Crystal & Space group & Functional & Result \\
\hline
CeBS3 & Pna21 & HSE06 & theoretical direct gap Eg^dir 3.34 eV \\
CoMnSe4 & P2/m, monoclinic & r²SCAN+rVV10 & μ_Co -0.08 Bohr magnetons; μ_Mn 3.16 Bohr magnetons \\
KNa2GdBr6 & R3, rhombohedral & r²SCAN+rVV10 & effective DOS Nv (T = 300 K) 1.2e+20 cm^-3; splitting between the top valence band and the next same-spin band 0.01 eV; energy separation between the spin-up and spin-down valence-band maxima 0.10 eV \\
Mg3VH7 & P6_3/mmc, hexagonal & r2SCAN & E_form -0.18 eV atom⁻¹ \\
Y2ScGe2 & P4/mbm, tetragonal & r2SCAN & μ_Y 0.05 Bohr magnetons; μ_Sc 0.16 Bohr magnetons \\
Pd7AuGe2 & I4/mmm & r2SCAN & Pd 4d electron count per atom (filled states) 9.3; palladium 4d band centre (filled states only, Fermi level at zero) -2.95 eV; Au 5d electron count per atom (filled states) 9.7; gold 5d band centre (filled states only, Fermi level at zero) -3.98 eV; Ge 4s electron count per atom (filled states) 1.4; germanium 4s band centre (filled states only, Fermi level at zero) -9.58 eV \\
La5Ru2In & I4/mcm & r2SCAN & average volume per atom 29.2 Å^3/atom \\
Ca2SnS4 & Pnma & r²SCAN+rVV10 & linear pressure coefficient of Eg -4.8 meV/GPa; theoretical volumetric deformation potential of the energy gap 0.21 eV; theoretical volume deformation potential of the minimum direct band gap 0.14 eV; inverse volume compressibility 43.5 GPa \\